| compound | space group | case | theory | remark | result |
|---|---|---|---|---|---|
| AgBC4P4 | P-43m | - | PBEsol | - | C11 33.15 GPa; C12 33.72 GPa; C44 0.75 GPa; median energy of optical transitions 4.287 eV |
| YS2 | P42/mnm | - | MACE-MPA-0 (machine-learned potential) | doubtful: the cell is unstable against strain in DFT | C11 59.38 GPa; C12 69.66 GPa; C13 44.14 GPa; C33 78.21 GPa; C44 -6.81 GPa |
| AuBa2S2Br | R-3m | - | SevenNet-0 (machine-learned potential) | - | C11 35.28 GPa; C12 28.32 GPa; C13 20.73 GPa; C33 26.02 GPa; C44 -0.86 GPa |
| Al4NiCoRh2 | R-3m | - | PBEsol | doubtful: the cell is unstable against strain in DFT | C11 305.7 GPa; C12 163.3 GPa; C13 114.7 GPa; C33 355.2 GPa; C44 23.54 GPa |
| Ga2Pt2La | P4/nmm | - | PET-OMat-S (machine-learned potential) | doubtful: the cell is unstable against strain in DFT | C11 138.7 GPa; C12 76.04 GPa; C13 110.3 GPa; C33 142.7 GPa; C44 33.21 GPa |
| Ga2AsTe | P63/mmc | - | r2SCAN | - | C11 77.13 GPa; C12 78.59 GPa; C13 43.62 GPa; C33 122.2 GPa; C44 2.22 GPa |
| FeTiSi2 | Fm-3m | lattice fixed to that of MnFeSi2 | PET-OMat-S (machine-learned potential) | - | C11 296.2 GPa; C12 311.3 GPa; C44 -6.01 GPa |
| MnFeHfGa2 | I-4m2 | - | PBEsol | doubtful: the cell is unstable against strain in DFT | C11 119.2 GPa; C12 219.2 GPa; C13 111.1 GPa; C33 224.4 GPa; C44 80.25 GPa |
| NaCl3 | R-3m | - | PBEsol | - | C11 13.56 GPa; C12 9.77 GPa; C13 15.20 GPa; C33 57.29 GPa; C44 0.85 GPa |
| SnCu3Pd4 | I4/mmm | - | PET-MAD-S 1.6 (machine-learned potential) | - | C11 212.9 GPa; C12 46.81 GPa; C13 123.1 GPa; C33 146.6 GPa; C44 70.13 GPa |
| B2 PtAl | Pm-3m | - | EAM (force field) | - | C11 46.72 GPa; C12 122.7 GPa; C44 33.99 GPa |
| Pb2FeTiO6 | Fm-3m | - | SevenNet-0 (machine-learned potential) | - | C11 85.77 GPa; C12 124.1 GPa; C44 60.09 GPa |
| BiInCuNi3 | P-6m2 | - | PET-OMat-S (machine-learned potential) | doubtful: the cell is unstable against strain in DFT | C11 65.58 GPa; C12 219.6 GPa; C13 53.14 GPa; C33 205.6 GPa; C44 0.97 GPa |
| PbHgTe2 | P-4m2 | - | MACE-MPA-0 (machine-learned potential) | - | C11 36.82 GPa; C12 24.77 GPa; C13 29.43 GPa; C33 38.79 GPa; C44 -8.41 GPa |
| GaAlZnNiSc4 | R3m | - | PET-OMat-S (machine-learned potential) | - | C11 99.40 GPa; C12 108.7 GPa; C13 44.97 GPa; C33 132.1 GPa; C44 9.65 GPa |
| In4NSb3 | P3m1 | - | PET-OMat-S (machine-learned potential) | doubtful: the cell is unstable against strain in DFT | C11 12.84 GPa; C12 71.49 GPa; C13 26.89 GPa; C33 80.27 GPa; C44 13.61 GPa |